| formula | space group | system | method | remark | distance from V to its farthest first-shell neighbor [angstrom] | perpendicular strain ε_⊥ along the (001) normal [%] |
|---|---|---|---|---|---|---|
| W2TiVO8 | Immm | +2.4% isotropic strain within the (001) plane | PBE | not the ground state | 2.090 | -0.850 |